{"formula": "monoclinic hafnium oxide", "case": "W_Hf–C_O pair, charge -2, spin 1, on the O site with 4 Hf at a mean 2.20 Å, about C1 symmetry, nucleus: Hf with 6 O at 2.06 to 2.28 Å and 1 C at 2.17 Å, 3.24 Å from the atom with the most spin", "xc": "HSE06", "remark": "hardly checked against measurements for such a metal; the isotropic part lacks core polarization", "principal component of A(¹⁷⁷Hf) with the smallest absolute value [MHz]": 16.3, "¹⁷⁷Hf principal hyperfine coupling constant (middle by magnitude) [MHz]": 16.7, "largest-magnitude principal value of the ¹⁷⁷Hf hyperfine tensor [MHz]": 18.7}